When Ru(EtCp)2 adsorbed on a free sheet of graphene (molecularly adsorbed at 0.77 per nm²) is calculated with RPBE-D3//r²SCAN+rVV10 (remark: not checked against measurements), the E_slab+ads − E_slab − E_ads,free is -0.66 eV.

When CO adsorbed on α-cristobalite SiO2(101) with 4.9 single silanols per nm² (coverage 0.61 per nm², intact) is calculated with r²SCAN+rVV10 (remark: this method missed its lab check), the E_slab+ads − E_slab − E_ads,free is -0.22 eV.

When MoO2Cl2 on the OH/H-terminated Si0.5Ge0.5(100) surface (OH on each dimer's Si, H on its Ge, on alternate sides of the row) (molecularly adsorbed at 0.82 per nm²) is calculated with RPBE-D3//r²SCAN+rVV10 (remark: not checked against measurements; one random arrangement of the alloy; at best metastable, as a reacted form is lower in r2SCAN+rVV10), the E_slab+ads − E_slab − E_ads,free is -0.79 eV.

We ran rev-vdW-DF2//r²SCAN+rVV10 on atomic N adsorbed on a free monolayer of h-BN (coverage 0.74 per nm²) (remark: not checked against measurements) and found that its E_slab+ads − E_slab − E_ads,free is -0.53 eV and its adsorption energy with respect to 1/2 N2(g) is 4.62 eV.

When Rh(CH2CHCH2)(CO)2/Rh(211) is calculated with RPBE//rev-vdW-DF2 (remark: the same calculation in rev-vdW-DF2 missed its lab check), the chemisorption or physisorption energy (negative if bound) is -2.30 eV and the formation energy referenced to solid Rh and gas-phase CH4, H2O and H2 is 5.42 eV.

When adsorbed CF3 on bare Co(0001) (molecularly adsorbed at 1.19 per nm²) is calculated with rev-vdW-DF2 (remark: the same calculation in r2SCAN+rVV10 missed its lab check), the E_slab+ads − E_slab − E_ads,free is -1.97 eV.

We ran RPA+rSE@PBEsol//r²SCAN+rVV10 on Hf(NMe2)4 adsorbed on hydroxylated anatase TiO2(001), with 4.7 terminal OH per nm² (coverage 0.78 per nm², intact) (remark: not checked against measurements; the real surface's reconstruction is left out; at best metastable, as a reacted form is lower in r2SCAN+rVV10) and found that its E_slab+ads − E_slab − E_ads,free is -3.22 eV.

When Al(acac)I2 adsorbed on Al/Rh-terminated RhAl(110) (acac: acetylacetonate) is calculated with rev-vdW-DF2 (remark: this method missed its lab check; an adsorbate has partly split; some starts fell apart, so it may be short-lived), the chemisorption or physisorption energy (negative if bound) is -3.10 eV and the formation energy E_f with respect to solid aluminum and gaseous CH4, H2O, HI and H2 is -1.68 eV.

When AlH3(N(CH3)3) adsorbed on Al-terminated θ-CuAl2(001) precovered with 21.9 Cu per nm² (1.46 nm² cell) is calculated with RPBE//rev-vdW-DF2 (remark: the same calculation in rev-vdW-DF2 missed its lab check on clean surfaces; the surface itself rearranges; the layer rearranges into a lower form than its reference; an adsorbed state may be short-lived; it may split as it lands; the layer has a lower arrangement that the search missed; the layer is metastable), the chemisorption or physisorption energy (negative if bound) is -1.55 eV and the coverage-induced change in adsorption energy from the clean surface (positive if weaker) is -0.51 eV.

We ran rev-vdW-DF2//r²SCAN+rVV10 on an adsorbed O atom on Ge(100)-2×1 with each dimer capped by one OH and one H and all OH groups along one side of the row (coverage of 0.78 × 10¹⁴ cm⁻²) (remark: not checked against measurements; a bond of the surface opens) and found that its E_slab+ads − E_slab − E_ads,free is -5.66 eV and its adsorption energy with respect to 1/2 O2(g) is -2.58 eV.

We ran r²SCAN+rVV10//rev-vdW-DF2 on SiHI3 adsorbed on Si-terminated C54-TiSi2(111) (remark: the same calculation in rev-vdW-DF2 missed its lab check; some starts fell apart, so it may be short-lived) and found that its chemisorption or physisorption energy (negative if bound) is -0.64 eV and its formation energy referenced to gas-phase HI, SiH4 and H2 is -2.75 eV.

When surface-bound CH3I on aluminum-terminated Al3Ti(110) is calculated with rev-vdW-DF2 (remark: this method missed its lab check), the chemisorption or physisorption energy (negative if bound) is -0.44 eV and the formation energy referenced to gas-phase CH4, HI and H2 is 0.22 eV.

When SiH4 adsorbed on 4H-SiC(000-1), with one H on each top C atom (coverage 1.02 per nm², intact) is calculated with rev-vdW-DF2//r²SCAN+rVV10 (remark: not checked against measurements), the E_slab+ads − E_slab − E_ads,free is -0.17 eV.

We ran rev-vdW-DF2//r²SCAN+rVV10 on NH3 adsorbed on Si(100)-(2×1), with one NH2 and one H on each dimer, and every NH2 on the same side of the row (coverage 0.85 per nm², intact) (remark: not checked against measurements) and found that its E_slab+ads − E_slab − E_ads,free is -0.40 eV.

When HfCl4 on the SrO-terminated, hydroxylated tetragonal SrTiO3(001) surface (3.3 nm⁻² OH bridging two Sr atoms, 3.3 nm⁻² lattice OH) (molecularly adsorbed at 0.83 per nm²) is calculated with RPBE-D3//r²SCAN+rVV10 (remark: not checked against measurements; the real surface's reconstruction is left out; the surface is metastable, as it has a lower form; a bond of the surface opens), the E_slab+ads − E_slab − E_ads,free is -3.31 eV.

We ran optB88-vdW//rev-vdW-DF2 on MoCl5 adsorbed on Zn-precovered Mo(110) with 14.3 Zn atoms per nm² (surface cell area 1.12 nm²) (remark: the same calculation in rev-vdW-DF2 missed its lab check on clean surfaces) and found that its chemisorption or physisorption energy (negative if bound) is -2.88 eV.

When MoOBr2 adsorbed on Si-terminated Mo5Si3(110) is calculated with optB88-vdW//rev-vdW-DF2 (remark: the same calculation in rev-vdW-DF2 missed its lab check), the chemisorption or physisorption energy (negative if bound) is -4.21 eV and the formation energy referenced to solid Mo and gas-phase HBr, H2O and H2 is -3.58 eV.

We ran HSE06-D3//r²SCAN+rVV10 on CO on the hydroxylated (-111) facet of monoclinic-phase HfO2 bearing both terminal (2.3 nm⁻²) and bridging (2.3 nm⁻²) OH (molecularly adsorbed at 0.76 per nm²) (remark: not checked against measurements) and found that its E_slab+ads − E_slab − E_ads,free is -0.59 eV.

When atomic O adsorbed on GaN(10-10), with one NH2 on each top Ga and one H on each top N (coverage 1.01 per nm²) is calculated with RPBE-D3//r²SCAN+rVV10 (remark: not checked against measurements; at best metastable, as a reacted form is lower in r2SCAN+rVV10), the E_slab+ads − E_slab − E_ads,free is -2.88 eV and the adsorption energy with respect to 1/2 O2(g) is 0.01 eV.

We ran rev-vdW-DF2 on CH2CHCHCCCH2 on Al/Ir-terminated IrAl(110) (remark: this method missed its lab check) and found that its chemisorption or physisorption energy (negative if bound) is -3.45 eV and its formation energy relative to CH4(g) and H2(g) is 5.90 eV.

We ran HSE06-D3//r²SCAN+rVV10 on SiH3(NiPr2) adsorbed on the bare a-InGaZnO4 surface (a = amorphous) (molecularly adsorbed at 0.86 per nm²) (remark: not checked against measurements; partly dissociated, with a bond stretched by over 18%; one small patch, and a learned potential made the glass; at best metastable, as a reacted form is lower in r2SCAN+rVV10; a bond of the surface opens) and found that its E_slab+ads − E_slab − E_ads,free is -1.81 eV.

When MeNH2 adsorbed on bare RuAl(110) (molecularly adsorbed at 1.00 per nm²) is calculated with rev-vdW-DF2 (remark: the same calculation in r2SCAN+rVV10 missed its lab check), the E_slab+ads − E_slab − E_ads,free is -1.24 eV.

We ran RPBE//rev-vdW-DF2 on C2H6 adsorbed at the Ru/Si-terminated (110) face of CsCl-type RuSi (remark: the same calculation in rev-vdW-DF2 missed its lab check) and found that its chemisorption or physisorption energy (negative if bound) is 0.18 eV and its formation energy relative to CH4(g) and H2(g) is 1.01 eV.

When GaMe3 adsorbed on fluorinated monoclinic ZrO2(-111), with 18.0 F per nm² (molecularly adsorbed at 0.75 per nm²) is calculated with HSE06-D3//r²SCAN+rVV10 (remark: not checked against measurements; the surface is metastable, as it has a lower form; a bond of the surface opens), the E_slab+ads − E_slab − E_ads,free is -0.81 eV.

We ran rev-vdW-DF2 on AlCl3 adsorbed on bare cubic TaN(100), distorted (coverage 0.65 per nm², intact) (remark: the same calculation in r2SCAN+rVV10 missed its lab check; the thin slab distorts; counts from the monomer, though the vapour can be largely dimers; the surface is metastable, as it has a lower form) and found that its E_slab+ads − E_slab − E_ads,free is -2.98 eV.

When HNEtMe adsorbed on Ru(0001), with a full layer of H in fcc hollows (molecularly adsorbed at 0.99 per nm²) is calculated with rev-vdW-DF2 (remark: not checked against measurements), the E_slab+ads − E_slab − E_ads,free is -0.55 eV.

We ran HSE06-D3//r²SCAN+rVV10 on MeOH adsorbed on hydroxylated wurtzite ZnO(0001), with 5.6 bridging OH per nm² (molecularly adsorbed at 0.92 per nm²) (remark: not checked against measurements; the slab has an unscreened polarization field; a bond of the surface opens) and found that its E_slab+ads − E_slab − E_ads,free is -1.33 eV.

We ran rev-vdW-DF2//r²SCAN+rVV10 on CF2/fluorinated rutile-SnO2(110) (F_t 4.7 nm⁻², F_br 4.7 nm⁻²) (molecularly adsorbed at 0.78 per nm²) (remark: not checked against measurements; depends on the slab's thickness; at best metastable, as a reacted form is lower in r2SCAN+rVV10; a bond of the surface opens) and found that its E_slab+ads − E_slab − E_ads,free is -0.69 eV.

We ran RPBE//rev-vdW-DF2 on SiClF3* on the Si-terminated RhSi(011) surface (MnP structure type, axes b < a < c) (remark: the same calculation in rev-vdW-DF2 missed its lab check) and found that its chemisorption or physisorption energy (negative if bound) is 0.16 eV and its reaction energy of formation from gaseous HF, SiH4, HCl and H2 is -4.00 eV.

When SiH4 adsorbate on a clean GaP(110) substrate (molecularly adsorbed at 0.80 per nm²) is calculated with HSE06-D3//r²SCAN+rVV10 (remark: the same calculation in r2SCAN+rVV10 missed its lab check), the E_slab+ads − E_slab − E_ads,free is -0.49 eV.

We ran RPBE//rev-vdW-DF2 on CH2NH/MoSi2(110) (tetragonal phase, Mo/Si-terminated) (remark: the same calculation in rev-vdW-DF2 missed its lab check) and found that its chemisorption or physisorption energy (negative if bound) is -1.24 eV and its formation energy referenced to gas-phase CH4, NH3 and H2 is 1.22 eV.

We ran RPA@PBEsol//r²SCAN+rVV10 on HBr adsorbed on amorphous Al2O3 with 7.2 OH per nm² (coverage 0.90 per nm², intact) (remark: not checked against measurements; one small patch, and a learned potential made the glass; the surface is metastable, as it has a lower form; at best metastable, as a reacted form is lower in r2SCAN+rVV10) and found that its E_slab+ads − E_slab − E_ads,free is -0.29 eV.